Simulation summary

DFT-PBE predicts that SnSiO4 (space group #3) (-1.5% [010] uniaxial strain) (remark: doubtful) has a direction-averaged hole mass mh (harmonic mean) of 6.589 m_e.